Calculated properties

Compound & Space group & System & Functional & Remark & Result & experiment \\
\hline
Al2GaP2As (010) & Imm2, #44 & 5.9 Å film & GGA-PBEsol & - & calculated smallest direct gap 0.561 eV & - \\
MoMnNi14 & P4/mmm, #123 & Fe on the Ni site (site 1 of 5), 1 in 28 & r²SCAN & - & electronic DOS in a window of about ±0.4 eV centered on the Fermi energy 0.922 states/eV per atom; spin polarisation of the electronic states near the Fermi level -47.06 %; total magnetization of the cell 25.15 Bohr magnetons; largest on-site spin moment 3.783 Bohr magnetons & - \\
zinc blende AlN & - & Co on the Al site, 3.7% Co & PBEsol+DMFT & - & largest long-lived d-shell local moment in the paramagnetic state 3.590 Bohr magnetons; maximum short-time (τ = 0) d-shell moment 3.643 Bohr magnetons & - \\
YPt2B2C & I4/mmm, #139 & neutral vacancy on the C sublattice, 30-atom cell, from the pure elements & LDA & doubtful: it includes the strain energy of another functional's geometry & E_f 1.25 eV & - \\
ordered GeSe0.75Te0.25 & P2_1/m, #11 & ultrathin sheet, 2 layers & rev-vdW-DF2 & - & cleavage energy 0.44 J m-2 & - \\
WAlN2 & P3m1, #156 & neutral vacancy on the Al sublattice (site 1 of 2), 32-atom cell, from the pure elements & GGA-PBEsol & - & E_f 5.32 eV & - \\
Al2Ge2O7 (010) & P2_1/c, #14 & 4.8 Å film & TASK & - & ionization potential 7.96 eV & - \\
Ba2PtAl (11-20) & R3m, #160 & 8.9 Å film & GGA-PBEsol & - & workfunction 2.66 eV & - \\
WAlO4 & Cmmm & (100) surface, 15.9 Å film & optB86b-vdW & doubtful: it includes the strain energy of another functional's geometry & surface energy per unit area 2.62 J m-2 & - \\
In3Ga2P2Sb3 & R3m & (11-20) surface, 8.6 Å film & HISS+SOC & - & calculated electronic band gap 1.52 eV & - \\
Ta2WS5Se & Cm, #8 & Te on the S site (site 3 of 3), 1 in 20 & r²SCAN+D3(BJ) & - & ΔE_sub 1.45 eV & - \\
Hf2TiTaN & P4/mmm, #123 & neutral Hf-on-Ta antisite defect, 30-atom cell & r²SCAN & - & average outward relaxation of the first-neighbor shell around the defect 0.025 Å; maximum displacement of a host atom from its unrelaxed position 0.041 Å & - \\
zircon-type LuVO4 & I4_1/amd, #141 & - & SG4 & - & calculated largest gap near EF 2.915 eV; calculated energy gap between occupied and unoccupied states 2.915 eV & band gap 3.8 eV (single crystal) \\
Pt3Al & P4/mbm, #127 & Na on the Al site, 1 in 8 & OFR2 & doubtful: it includes the strain energy of another functional's geometry & ΔE_sub 2.80 eV & - \\
CaTi2O4 & Cmcm, #63 & Fe on the Ti site, 1 in 12 & r²SCAN & - & ΔE_sub 2.96 eV & - \\
Tl5BiSe4 & C2/m & - & r²SCAN & doubtful: it includes the strain energy of another functional's geometry & formation energy from the elements -0.44 eV/atom & - \\
RbNiBr3 & P6_3/mmc, #194 & - & HISS & not the ground state & largest on-site spin moment 1.687 Bohr magnetons & - \\
Ta2MoGa & P4/mmm & - & r²SCAN & - & lattice constant a 3.340 Å; unit-cell parameter c 5.924 Å; ρ 13.26 g/cm^3; average distance from each atom to its closest neighbor 2.786 Å; separation of the closest pair of atoms 2.784 Å & - \\
HgZn2CdS4 & Pm, #6 & - & r²SCAN & - & polycrystalline shear wave velocity 2.088 km/s; θD^el 247.5 K & - \\
Sc3Zn4Sn2 & P-62m, #189 & - & LDA & - & electronic DOS in a window of about ±0.4 eV centered on the Fermi energy 0.483 states/eV per atom & - \\
UAsS & P4/nmm, #129 & neutral H interstitial defect, 24-atom cell & GGA-PBEsol & - & electronic DOS in a window of about ±0.4 eV centered on the Fermi energy 1.541 states/eV per atom; spin polarisation of the electronic states near the Fermi level 66.96 %; total magnetization of the cell 17.59 Bohr magnetons; largest on-site spin moment 1.789 Bohr magnetons & - \\
Rb2Pt3S4 & Fmmm, #69 & neutral interstitial S, 36-atom cell, from the pure elements & MACE-MPA-0 (machine-learned potential) & doubtful: it relaxed to a cell whose proportions differ from the given one's by over 8% & E_f 0.41 eV & - \\
BaPdO3 (010) & C2/m, #12 & 8.4 Å film & GGA-PBEsol & - & ionization potential 4.94 eV & - \\
SrCo2Ga5 (100) & Immm, #71 & 5.9 Å film & r²SCAN & - & average distance from each atom to its closest neighbor 2.443 Å; separation of the film's two opposite outermost atomic planes 4.343 Å; separation of the closest pair of atoms 2.295 Å & - \\
MoPd5 (010) & Cmmm, #65 & 5.8 Å film & GGA-PBEsol & - & workfunction 4.60 eV & - \\
Cu2Te & C2/m & S substituting for Te, 1 in 8 & r²SCAN+D3(BJ) & - & electronic DOS in a window of about ±0.4 eV centered on the Fermi energy 0.216 states/eV per atom & - \\
TaNiSi (10-11) & R-3m, #166 & 6.6 Å film & GGA-PBEsol & - & surface energy per unit area 2.44 J m-2 & - \\
Sc2Pd5Al & Pbam, #55 & La on the Sc site, 1 in 8 & PET-MAD-S 1.6 (machine-learned potential) & - & ΔE_sub 0.90 eV & - \\
ordered In0.375Ga0.625Se & P3m1, #156 & neutral vacancy on the Se sublattice (site 8 of 8), 64-atom cell & HSEsol & - & calculated largest gap near EF 0.877 eV; calculated energy gap between occupied and unoccupied states 0.877 eV & - \\
Mg2Cd3S4Te & I-4m2, #119 & Cu on the Mg site, 25% Cu & PBEsol+DMFT & - & largest long-lived d-shell local moment in the paramagnetic state 0.000 Bohr magnetons; maximum short-time (τ = 0) d-shell moment 0.162 Bohr magnetons & - \\
Rb2GeBr2I2 (100) & I4/mmm, #139 & 13.6 Å film & r²SCAN & - & calculated smallest direct gap 1.608 eV & - \\
V2Pt3Zn (110) & P4/mmm, #123 & 3.8 Å film & BLYP & doubtful: it includes the strain energy of another functional's geometry & surface energy per unit area 1.61 J m-2 & - \\